We ran r2SCAN+rVV10 on a two-dimensional α-type In2Se3 monolayer (ε_biaxial = +2%, optimised from a polar initial guess, 4-coordinated metal side down and 6-coordinated side up) (remark: not checked against measurements) and found that its length of the shortest In–Se bond at the 4-coordinated In site is 2.51 Å, its maximum In–Se bond length for In with coordination number 4 is 2.66 Å, its length of the shortest In–Se bond at the 6-coordinated In site is 2.70 Å and its maximum In–Se bond length for In with coordination number 6 is 2.90 Å.